According to r²SCAN+rVV10, the reaction O-H* + Sn(tBu)(NMe2)3 → O-Sn(tBu)(NMe2)2* + HNMe2 (first ligand exchange) on rutile SnO2(110), hydroxylated with 4.7 terminal OH/nm² and 4.7 bridging OH/nm² (1.29 nm² surface cell) (remark: this method missed its lab check on barriers; no saddle was found; sensitive to the slab's thickness; the barrier from the intact adsorbed state is unknown) has an E_act, measured from the start of the reaction coordinate of 0.00 eV and an overall energy barrier including desorption (largest rise from any state to a later one) of 0.92 eV.

According to rev-vdW-DF2//r²SCAN+rVV10, the ligand transfer F* + TiCl4 → Cl* + TiFCl3, which hands Cl to a top Ga atom (originally bonded to 5 F) on amorphous GaF3 (1.39 nm² surface cell) (remark: r2SCAN+rVV10 missed its lab check on barriers; a higher saddle may lie on the way; a ligand has nearly transferred in the adsorbed state; a lower path may exist; one site of one small amorphous model; the barrier may be largely the molecule's release from another site; the saddle may be that of another motion) has an Ea from the adsorbed state of 0.16 eV.

At the r²SCAN+rVV10 level, the etch step *ZrF2 + HCl(g) → *ZrF2-Cl + H (on 1 O) (HCl splitting its H-Cl bond) on fluorinated monoclinic ZrO2(001), with 7.5 bridging F per nm² (1.07 nm² cell) (remark: not checked against measurements; no saddle was found) shows an activation energy barrier with the start of the path taken as zero of 0.00 eV.

According to r²SCAN+rVV10, the ligand transfer F* + Hhfac → hfac* + HF, which hands hfac to a top Zr atom (originally bonded to 6 F) on amorphous ZrF4 (1.39 nm² surface cell) (remark: this method missed its lab check on barriers; one site of one small amorphous model; the saddle may be that of another motion) has an Ea from the adsorbed state of 0.64 eV, a TS energy relative to separated reactants of -0.62 eV and a reverse activation barrier relative to the adsorbed products of 0.11 eV.

At the r²SCAN+rVV10 level, the etch step (*N)3SiF + HCl(g) → (*N)2SiClF + *NH (HCl breaking the Si-N back bond) on a-Si3N4 with 4.3 NH2/nm² and 4.3 NH/nm² (cleavage of the 1.73 Å bond of the Si initially coordinated by F at 1.60 Å and N at 1.73, 1.76 and 1.78 Å, cell area 1.16 nm²) (remark: this method missed its lab check on barriers; a higher saddle may lie on the way; a lower path may exist; a proton is already shared or passed in the adsorbed state; its edge-sharing tetrahedra may be unusually reactive; one patch of a glass that a learned potential made; one site of one small amorphous model; the surface is metastable, as it has a lower form) shows an Ea (from the adsorbed state) of 1.65 eV.

According to r²SCAN+rVV10, the etch step (*Ge)GeH3 + HF(g) → *GeH + GeH3F(g) (HF breaking the last Ge-Ge back bond) on hydrogen-terminated germanium (111) with one Ge-H bond per top-layer atom (1.25 nm² surface cell) (remark: this method missed its lab check on barriers) has an Ea (from the adsorbed state) of 1.75 eV, a barrier height relative to the separated reactants of 1.58 eV and an Ea,rev (from adsorbed products) of 1.63 eV.

At the RPBE//r²SCAN+rVV10 level, the reaction CH3* + H* → CH4(g) (recombinative desorption) at two bonded surface atoms (Ga-CH3 and As-H) on otherwise bare GaAs (110) face strained −1.5% parallel to the surface (1.31 nm² surface cell) (remark: r2SCAN+rVV10 missed its lab check on barriers; a higher saddle may lie on the way) shows an energy barrier of 1.46 eV and an Ea,rev (from adsorbed products) of 2.05 eV.

At the r²SCAN on r²SCAN+rVV10 geometries level, the reaction B-O + H2 → B-H + H-O of one molecule with one B-O bond in borosilicate glass with a 4:15 molar ratio of boron to silicon (model composition Si30B8O72) (for the bond with the lowest-energy transition state found) (remark: barely checked against measurements; the glass is a bond-switching model; probably about 0.2 eV too low, to judge by coupled cluster on molecules) shows an Ea (from the molecule's lowest state next to the bond) of 1.86 eV.

At the r²SCAN+rVV10 level, the ligand transfer F* + CCl4 → Cl* + CFCl3, which hands Cl to a top Hf atom (originally bonded to 5 F and 3 O) on surface-fluorinated monoclinic HfO2(-111) (F coverage: 18.3 atoms/nm²) (1.31 nm² surface cell) (remark: this method missed its lab check on barriers; a lower path may exist; the starting site has a lower form; the surface is metastable, as it has a lower form) shows an Ea from the adsorbed state of 1.02 eV, a TS energy relative to separated reactants of 0.55 eV and a reverse activation barrier relative to the adsorbed products of 0.13 eV.

According to rev-vdW-DF2//r²SCAN+rVV10, the etch step (*Si)(*SiF)2SiF + NH3(g) → (*Si)(*SiF)2Si(NH2) + HF(g) (NH3 replacing F) on fluorine-terminated silicon (110) with one Si-F bond per top-layer atom (1.25 nm² surface cell) (remark: r2SCAN+rVV10 missed its lab check on barriers) has an Ea (from the adsorbed state) of 0.84 eV, a barrier height relative to the separated reactants of 0.14 eV, a reverse activation barrier measured from an intermediate state of 0.69 eV and an overall energy barrier (largest increase from any state to a subsequent one, including desorption) of 1.13 eV.

At the r²SCAN+rVV10 level, the ligand transfer F* + CCl4 → Cl* + CFCl3, which hands Cl to a top Si atom (originally bonded to 3 O and 1 F) on a-SiO2 with an areal fluorine density of 4.1×10¹⁴ cm⁻² (1.45 nm² surface cell) (remark: this method missed its lab check on barriers; a higher saddle may lie on the way; one patch of a glass that a learned potential made; the saddle covers only part of the step; the saddle may be that of another motion; the surface is metastable, as it has a lower form) shows an Ea from the adsorbed state of 2.28 eV, a TS energy relative to separated reactants of 1.78 eV, a reverse activation barrier relative to the adsorbed products of 1.70 eV and an overall barrier including desorption (largest rise from any state to a later one) of 2.28 eV.

According to RPBE//r²SCAN+rVV10, the reaction O-H* + TiCp(NMe2)3 → O-Ti(NMe2)3* + CpH (first ligand exchange) on OH-terminated anatase TiO2(001) with 4.7 terminal OH groups per nm² (1.28 nm² surface cell) (remark: r2SCAN+rVV10 missed its lab check on barriers; a barrierless path may exist; a lower path may exist; charge probably enters the slab's conduction band, so it's sensitive to the k-mesh and method) has an Ea from the adsorbed state of 1.47 eV and an overall energy barrier including desorption (largest rise from any state to a later one) of 1.83 eV.

At the r²SCAN+rVV10 level, the ligand transfer F* + AlH(CH3)2 → H* + AlF(CH3)2, which hands H to a top Al atom (originally bonded to 6 F) on six-coordinate site of α-AlF3(01-12) (1.92 nm² surface cell) (remark: this method missed its lab check on barriers; a higher saddle may lie on the way; a lower path may exist) shows a transition-state energy relative to the initial state of the path of 1.07 eV, a TS energy relative to separated reactants of -0.76 eV, a reverse activation barrier relative to the adsorbed products of 2.11 eV and an overall barrier including desorption (largest rise from any state to a later one) of 2.89 eV.

According to PBE0-D3(BJ) on r²SCAN+rVV10 geometries, the reaction Si-O + NH3 → Si-NH2 + H-O of one molecule with one Si-O bond in a-CaMgSi2O6 (reaction at Si in 4-fold O coordination, cleaving a representative 1.68 Å bond to O that is linked to 2 Si and 1 Ca at 89° and 124° to the cleaved bond) (remark: barely checked against measurements; a learned potential made the glass; other bonds change too; probably about 0.2 eV too low, to judge by coupled cluster on molecules; the search is unsure in glasses with a metal; the highest of 2 saddles; includes the molecule's move from another atom, where it may react more easily) has an Ea (from the molecule's lowest state next to the bond) of 0.58 eV.

According to RPBE//r²SCAN+rVV10, the ligand transfer F* + Si(CH3)3(NMe2) → NMe2* + SiF(CH3)3, which hands NMe2 to a top In atom (originally bonded to 3 O and 3 F) on fluorinated bixbyite In2O3(111), with 3.4 F per nm² (1.78 nm² cell) (remark: r2SCAN+rVV10 missed its lab check on barriers; a higher saddle may lie on the way; the barrier may be largely the molecule's release from another site; the reagent may bind far more strongly at the surface's O) has an Ea from the adsorbed state of 2.15 eV.

At the rev-vdW-DF2//r²SCAN+rVV10 level, the etch step CHF3(g) → CHF2 (on 1 Ni) + F (on 3 Ni) (CHF3 breaking its C-F bond) on bare Ni(111) (0.83 nm² cell) (remark: not checked against measurements) shows an Ea from the adsorbed state of 1.56 eV, a TS energy relative to separated reactants of 1.43 eV, a reverse activation barrier, Ea,rev of 1.49 eV and an overall energy barrier (largest energy rise from any state to any later state) of 1.56 eV.